DFT results

With hybrid DFT (HSE06), we obtain for the (10-11) FeNi6 surface in R-3 (4.1 Å slab) (remark: doubtful) a spin polarization P close to the Fermi level of -1.08 %.

With DFT (r2SCAN), we obtain for MnGa2SbO8 in Cmmm a spin polarization P close to the Fermi level of 73.94 % and a largest local spin magnetic moment μ_spin of 2.432 Bohr magnetons.

Calculations on the (100) surface of Ni4Cu3Zn in I4/mmm (4.0 Å film) with r2SCAN+rVV10 yield a spin polarization P close to the Fermi level of -59.77 % and a largest local spin magnetic moment μ_spin of 0.575 Bohr magnetons.

Calculations on the (100) surface of DyCu2Si2 in I4/mmm (3.9 Å film) with DFT (PBEsol) yield a spin polarization P close to the Fermi level of -76.70 % and a largest local spin magnetic moment μ_spin of 4.601 Bohr magnetons.

With DFT (r2SCAN), we obtain for YVGe in P4/nmm a spin polarization P close to the Fermi level of 38.76 % and a largest local spin magnetic moment μ_spin of 0.265 Bohr magnetons.

Calculations on Ca6FeN5 in P63/mcm with DFT (r2SCAN) yield a spin polarization P close to the Fermi level of 99.75 % and a largest local spin magnetic moment μ_spin of 2.294 Bohr magnetons.

With DFT (r2SCAN), we obtain for the (001) surface of NiCu in C2/m (12.7 Å film) (remark: doubtful) a spin polarization P close to the Fermi level of -59.74 %.

With DFT (PBEsol), we obtain for the neutral Al_V defect in VCo9Al2 in P4/mmm (48-atom supercell) (remark: doubtful: the cells may be in different spin or electronic states, so their differences needn't come from the stated change) a spin polarization P close to the Fermi level of -49.61 %.

With DFT (r2SCAN), we obtain for the Ta_V defect in Y2V2O7 in Fd-3m (1 out of 8) a spin polarization P close to the Fermi level of 99.77 %, a net magnetic moment of the simulation cell (spin only) of 8 Bohr magnetons and a largest local spin magnetic moment μ_spin of 1.115 Bohr magnetons.

Calculations on the (11-20) Co2NiCu surface in P3m1 (7.4 Å slab) with hybrid DFT (HSE06) (remark: doubtful) yield a spin polarization P close to the Fermi level of 17.17 %.

Calculations on Cr3GaC in Cmcm with DFT (PBEsol) yield a spin polarization P close to the Fermi level of 5.22 %, an isotropic shear modulus μ (Hill approximation) of 105.5 GPa, an isotropic Young's modulus in the Voigt–Reuss–Hill (VRH) scheme of 267.7 GPa, a largest local spin magnetic moment μ_spin of 0.402 Bohr magnetons, a νH of 0.269 and a polycrystalline P-wave velocity of 6.772 km/s.

With hybrid DFT (HSE06), we obtain for the neutral Co_Ni defect in ZrCoNiZn in F-43m (32-atom supercell) a spin polarization P close to the Fermi level of 39.35 % and a largest local spin magnetic moment μ_spin of 1.533 Bohr magnetons.

With GAM, we obtain for ordered MnCoSi0.5Ge0.5 in Pmn21 a spin polarization P close to the Fermi level of -31.82 % and a largest local spin magnetic moment μ_spin of 3.387 Bohr magnetons.

With optB86b-vdW, we obtain for the (0 1 0) LaYCo2 surface in Amm2 (4.0 Å slab) a spin polarization P close to the Fermi level of -41.40 % and a largest local spin magnetic moment μ_spin of 1.125 Bohr magnetons.

Calculations on the Ru_V defect in VRh in P4/mmm (1 out of 16) with DFT (r2SCAN) yield a spin polarization P close to the Fermi level of 3.44 %, a net magnetic moment of the simulation cell (spin only) of 1.348 Bohr magnetons and a largest local spin magnetic moment μ_spin of 1.009 Bohr magnetons.

Calculations on the (0 1 0) MnPt2Zn8 surface in Immm (10.5 Å slab) with DFT (r2SCAN) (remark: not the ground state; doubtful) yield a spin polarization P close to the Fermi level of -5.73 %.

Calculations on La2CoNiO6 in R-3 with DFT (r2SCAN) (remark: doubtful) yield a spin polarization P close to the Fermi level of -75.69 %.

Calculations on the neutral v_Sr defect (site 1 of 2) in Sr3Fe2GaO9 in P-3m1 (45-atom supercell) with DFT (r2SCAN) (remark: doubtful) yield a spin polarization P close to the Fermi level of -6.63 % and a net magnetic moment of the simulation cell (spin only) of 19.89 Bohr magnetons.

With DFT (PBEsol), we obtain for the (0 0 1) scheelite-type ErCrO4 surface (5.6 Å slab) (remark: doubtful: differences from other cells or methods may come from unequal k-meshes, smearings or other settings) a spin polarization P close to the Fermi level of -49.63 %.

With DFT (r2SCAN), we obtain for the (110) surface of Hf3Cr2N5 in I4/mmm (8.8 Å film) (remark: doubtful) a spin polarization P close to the Fermi level of 10.08 %.

With hybrid DFT (HSE06), we obtain for the (1 0 0) CoGe surface in Pnma (10.7 Å slab) a spin polarization P close to the Fermi level of 31.45 % and a largest local spin magnetic moment μ_spin of 1.883 Bohr magnetons.

With LDA+U, we obtain for InCoF6 in R-3 (remark: doubtful: the cell's symmetry or starting geometry may have kept it from a lower structure) a spin polarization P close to the Fermi level of -99.83 %.

With hybrid DFT (HSE06), we obtain for Zr3Co2Au in P4/mmm a spin polarization P close to the Fermi level of 30.25 % and a largest local spin magnetic moment μ_spin of 1.806 Bohr magnetons.

With DFT (PBEsol), we obtain for BaIr in R-3m (remark: doubtful) a spin polarization P close to the Fermi level of 6.22 %.